r²SCAN with HSE06 band edges predicts that iron incorporated on the zinc sublattice (FeZn) in As4 Be1 Ge2 Zn1 (I-4, tetragonal) has a ZPL for capture of a valence-band hole (initial charge state -1) of 0.78 eV, a reorganization energy for hole capture by the q = -1 defect of 0.09 eV, a peak photon energy emitted if hole capture by the -1 charge state is radiative of 0.70 eV and a 300 K emission peak width (FWHM) for capture of a VBM hole by the -1 charge state of 0.16 eV. r²SCAN with HSE06 band edges gives a phosphorus-on-gallium antisite (PGa) in ordered GaAs0.75P0.25 (P-43m, cubic) a ZPL for capture of a valence-band hole (initial charge state 0) of 0.96 eV, a reorganization energy for hole capture by the q = 0 defect of 1.24 eV, a mean phonon energy of the q → q + 1 hole-capture transition with q = 0 of 9 meV, a lower bound on the Huang–Rhys factor S for hole capture in charge state 0 of 143.6 and a crossing-point barrier for nonradiative multiphonon hole capture by the center in charge state 0 of 0.02 eV. r²SCAN with HSE06 band edges predicts that nickel incorporated on the copper sublattice (NiCu) in Cu2 Ge1 Hg1 S3 Se1 (Cm, monoclinic) has a ZPL for capture of a valence-band hole (initial charge state 0) of 0.68 eV, a reorganization energy for hole capture by the q = 0 defect of 0.12 eV, a peak photon energy emitted if hole capture by the 0 charge state is radiative of 0.55 eV and a 300 K emission peak width (FWHM) for capture of a VBM hole by the 0 charge state of 0.19 eV. r²SCAN+rVV10 with HSE06 band edges gives Pr incorporated on the Ag sublattice in tetragonal AgInGeTe4 (#82) (remark: further charges may be stable) a ZPL for capture of a valence-band hole (initial charge state +1) of 0.74 eV, a reorganization energy for hole capture by the q = +1 defect of 0.32 eV, a mean phonon energy of the q → q + 1 hole-capture transition with q = +1 of 11 meV, a lower bound on the Huang–Rhys factor S for hole capture in charge state +1 of 30.7, a crossing-point barrier for nonradiative multiphonon hole capture by the center in charge state +1 of 0.14 eV and a peak photon energy emitted if hole capture by the +1 charge state is radiative of 0.42 eV. r²SCAN+rVV10 with HSE06 band edges predicts that Se on Hg's site in Hg3Se2Cl2 (I213) (remark: further charges may be stable) has a ZPL energy for electron capture by the +1 charge state of 1.63 eV, a relaxation energy for electron capture in charge state +1 of 0.76 eV, an avg. phonon energy (e⁻ capture at q = +1) of 14 meV, a classical electron capture barrier ΔEb (initial charge +1) of 0.25 eV, a photoluminescence peak energy for radiative recombination of a conduction-band electron with the defect in charge state +1 of 0.88 eV and a 300 K emission peak width (FWHM) for capture of a CBM electron by the +1 charge state of 0.47 eV. r²SCAN+rVV10 with HSE06 band edges gives phosphorus incorporated on the tungsten sublattice (PW) in 2H-tungsten(IV) selenide (remark: further charges may be stable) a ZPL energy for electron capture by the 0 charge state of 0.99 eV, a relaxation energy for electron capture in charge state 0 of 0.04 eV, a photoluminescence peak energy for radiative recombination of a conduction-band electron with the defect in charge state 0 of 0.95 eV and a 300 K emission peak width (FWHM) for capture of a CBM electron by the 0 charge state of 0.11 eV. r²SCAN with HSE06 band edges predicts that nitrogen incorporated on the oxygen sublattice (NO) in As1 Na1 O9 W2 (P212121, orthorhombic) (site 4a at 0.1 0.75 0.2) (remark: further charges may be stable) has a ZPL energy for electron capture by the 0 charge state of 1.79 eV, a relaxation energy for electron capture in charge state 0 of 1.45 eV, an avg. phonon energy (e⁻ capture at q = 0) of 57 meV, a lower bound to the Huang-Rhys S factor for electron capture at a centre in charge state 0 of 25.3 and a classical electron capture barrier ΔEb (initial charge 0) of 0.02 eV. r²SCAN with HSE06 band edges gives a potassium vacancy (VK) in B2 K2 O6 Zr1 (R-3m, rhombohedral) (remark: further charges may be stable) a ZPL energy for electron capture by the 0 charge state of 4.41 eV, a relaxation energy for electron capture in charge state 0 of 1.09 eV, an avg. phonon energy (e⁻ capture at q = 0) of 81 meV, a lower bound to the Huang-Rhys S factor for electron capture at a centre in charge state 0 of 13.4, a classical electron capture barrier ΔEb (initial charge 0) of 2.53 eV and a photoluminescence peak energy for radiative recombination of a conduction-band electron with the defect in charge state 0 of 3.32 eV.